crystal, space group, system, theory, result
diamond cubic Si, Fd-3m, "B on Si's site next to interstitial Fe, charge +1, spin 2, about Cs symmetry, nucleus: Si with 1 B at 2.14 Å, 3 Si at 2.37 to 2.45 Å and 1 Fe at 2.64 Å, 2.64 Å from the atom with the most spin", r2SCAN on HSE06 geometries, site spin magnetisation (Voronoi-cell integration) 0.013 electrons
4H-silicon carbide, -, "chlorine–vacancy complex (Cl_C–V_C), 4H polytype, charge +2, spin 1/2, on the quasi-cubic site of C and the quasi-cubic site of C, about C1 symmetry, nucleus: Si with 3 C at 1.87 to 1.90 Å and 1 Si at 2.65 Å, with the most spin", HSE06 hybrid DFT, site spin magnetisation (Voronoi-cell integration) 0.249 electrons; l = 0 projected spin population in the atom's PAW sphere 0.028 electrons; p-orbital spin population in the atom's PAW sphere 0.095 electrons; d-orbital spin population in the atom's PAW sphere 0.006 electrons
monoclinic hafnia, -, "chromium on the hafnium site (Cr_Hf), charge +1, spin 1/2, about C1 symmetry, nucleus: Hf with 7 O at 2.05 to 2.28 Å, 3.32 Å from the atom with the most spin", PBEsol on HSE06 geometries, site spin magnetisation (Voronoi-cell integration) 0.004 electrons
β-silicon nitride, "P6₃/m, No. 176", "nitrogen interstitial (Nᵢ), charge 0, spin 1/2, about Cs symmetry, nucleus: Si with 5 N at 1.74 to 1.83 Å, 1.83 Å from the atom with the most spin", r2SCAN on HSE06 geometries, site spin magnetisation (Voronoi-cell integration) -0.001 electrons
α-quartz silica, -, "nitrogen–copper complex (N_O–Cuᵢ), charge +1, spin 1/2, about C1 symmetry, nucleus: Cu with 1 N at 1.82 Å and 3 O at 1.93 to 2.31 Å, part of the defect and with the most spin", PBEsol on HSE06 geometries, site spin magnetisation (Voronoi-cell integration) 0.488 electrons